First-principles data

| Crystal | Space group | Functional | Result |
|---|---|---|---|
| Na3FeSiO4(BO3) | P21/m | r2SCAN+U | separation of the two highest valence bands in the VBM spin channel 0.01 eV |
| Mg2ScUO6 | R3 | r2SCAN+U | separation of the two highest valence bands in the VBM spin channel 1.24 eV; E_VBM − E_VBM(opposite spin) 1.20 eV |
| bismuth iron tin oxide Bi2FeSnO6 | P2_1/c | r2SCAN+U | separation of the two highest valence bands in the VBM spin channel 0.72 eV |
| Rb2Rh(CO3)2 | C2/m | r²SCAN | separation of the two highest valence bands in the VBM spin channel 0.05 eV |
| thallium cerium plutonium sulfide Tl3Ce2PuS6 | C2/m | r2SCAN+rVV10 | separation of the two highest valence bands in the VBM spin channel 0.01 eV; E_VBM − E_VBM(opposite spin) 1.17 eV |
| sodium lithium iridium oxide Na2LiIrO4 | P2/m | r²SCAN | separation of the two highest valence bands in the VBM spin channel 0.14 eV |
| strontium yttrium iron oxide Sr4Y2Fe6O15 | Fmm2 | r2SCAN+U | separation of the two highest valence bands in the VBM spin channel 0.54 eV |
| lithium actinium manganese oxide LiAc3Mn2O9 | P-3m1 | r2SCAN+U | separation of the two highest valence bands in the VBM spin channel 0.00 eV |
| praseodymium copper iron oxide PrCu3Fe4O12 | Im-3 | r2SCAN+U | separation of the two highest valence bands in the VBM spin channel 0.00 eV |
| barium manganese niobium oxide Ba3Mn2NbO9 | C2/m | r2SCAN+U | separation of the two highest valence bands in the VBM spin channel 0.48 eV |
| strontium scandium tungsten oxide Sr2ScWO6 | P2_1/c | r2SCAN+U | separation of the two highest valence bands in the VBM spin channel 0.00 eV |
| InGeIrO6 | P-31c | r²SCAN | separation of the two highest valence bands in the VBM spin channel 0.37 eV |
| rubidium scandium neptunium telluride Rb3Sc2NpTe6 | C2/m | r2SCAN+rVV10 | separation of the two highest valence bands in the VBM spin channel 0.18 eV |
| strontium chromium zirconium oxide Sr3Cr2ZrO9 | C2 | r2SCAN+U | separation of the two highest valence bands in the VBM spin channel 0.03 eV |
| Ba2MgFe2B2P4O18 | P1 | r2SCAN+U | separation of the two highest valence bands in the VBM spin channel 0.84 eV; E_VBM − E_VBM(opposite spin) 0.36 eV |
| Zn2NiAsO6 | C2/c | r2SCAN+U | separation of the two highest valence bands in the VBM spin channel 0.00 eV |